{"compound": "Sr3PbSe4", "space_group": "No. 65", "method": "HSE06", "theoretical Eg (direct) [eV]": 2.98, "theoretical band gap with SOC [eV]": 2.58}
{"compound": "LaLu3Cr6O24", "space_group": "P-1", "system": "interstitial Ag", "method": "r2SCAN", "remark": "may include the filling of a band", "single-atom silver binding energy in the host [eV]": 0.03}
{"compound": "BaMg2Ga2N4(110)", "space_group": "No. 83", "method": "r2SCAN", "ionization potential [eV]": 2.28}
{"compound": "Ti2TaO3", "space_group": "No. 123", "method": "r2SCAN", "mass density [g/cm3]": 7.76, "E_coh [eV/atom]": 6.83, "electronic DOS g(EF) [per eV per atom]": 0.62}
{"compound": "Rb3Ga13As10", "space_group": "Pm-3", "method": "r2SCAN+rVV10", "shear modulus [GPa]": 34, "Young's modulus [GPa]": 86}
{"compound": "KLiCa2Mg2Mn2V2(PO4)6", "space_group": "No. 1", "method": "r2SCAN+U", "heat of formation [eV/atom]": -2.74}
{"compound": "MoTeSe", "space_group": "No. 187", "method": "HSE06", "theoretical electronic band gap [eV]": 0.84}
{"compound": "BeSiP2", "space_group": "No. 155", "method": "HSE06", "theoretical electronic band gap [eV]": 1.05}
{"compound": "LiBeSb", "space_group": "No. 216", "method": "HSE06", "theoretical electronic band gap [eV]": 1.53}
{"compound": "LaScW2N6(22-1)", "space_group": "No. 15", "method": "r2SCAN", "surface energy γ [J m⁻²]": 1.13}
{"compound": "FeGa", "space_group": "Pmna", "system": "(001) surface", "method": "r2SCAN", "surface energy γ [J m⁻²]": 1.11}
{"compound": "KCuMgSnS4", "space_group": "No. 144", "system": "nickel atom occupying a copper lattice site", "method": "r2SCAN, against HSE06's band edges", "EC − ED [eV]": 1.23, "acceptor level above the VBM [eV]": 2.25, "deepest defect energy level (above the VBM or below the CBM, whichever is closer) [eV]": 1.07, "E_peak of the acceptor emission [eV]": 0.95, "classical capture barrier [eV]": 0.82}
{"compound": "TiB2O5", "space_group": "No. 60", "method": "r2SCAN", "mass density [g/cm3]": 2.98, "formation energy with respect to competing phases [meV/atom]": 11, "E_coh [eV/atom]": 6.74}
{"compound": "Cd7PdCl12F6", "space_group": "No. 149", "method": "HSE06+D3", "net magnetic moment μ [μ_B/atom]": 0.00}
{"compound": "SrTh(BO3)2", "space_group": "No. 26", "method": "HSE06", "theoretical electronic band gap [eV]": 6.56}
{"compound": "Y8C3N", "space_group": "No. 166", "method": "r2SCAN+rVV10", "net magnetic moment μ [μ_B/atom]": 0.11}